First-principles data

With optB88-vdW, we obtain for Hf3Ti4C2N5 (R3m) an average DOS within approximately ±0.4 eV of the Fermi level of 0.343 states/eV per atom.

With DFT-r2SCAN, we obtain for a neutral tellurium-site vacancy (VTe) (next to 2 Sn and 3 Y) in YAgSnTe3 (P21/m) (24-atom supercell, elemental reference states) a defect formation enthalpy ΔHf of 3.02 eV.

Calculations on MoSSe (Pnnm) with B3PW91 yield a median photon energy of the optical transitions of 5.073 eV.

With MS1, we obtain for the (311) α-Cr surface (thickness t = 6.4 Å) an average DOS within approximately ±0.2 eV of the Fermi level of 1.002 states/eV per atom.

With DFT-PBEsol, we obtain for substitutional hafnium on the tantalum site (HfTa) (14-fold site) in Ta4Mo3 (I4/mmm) (1 in every 20 substituted) an average DOS within approximately ±0.4 eV of the Fermi level of 0.890 states/eV per atom.

With MS-PBEl, we obtain for substitutional tellurium on the zinc site (TeZn) (site 2 of 3) in 6H-ZnS (1 in every 24 substituted) (remark: doubtful: it includes the strain energy of another functional's geometry) a substitution energy of 3.88 eV.

Calculations on the (100) surface of PdCuIn4 (I422) (9.9 Å film) with DFT-HSE06 (remark: doubtful: it includes the strain energy of another functional's geometry) yield a surface energy of 0.78 J m-2.

With HISS+SOC, we obtain for the (110) surface of RhSbO4 (I41md) (11.6 Å film) a calculated Eg of 3.29 eV.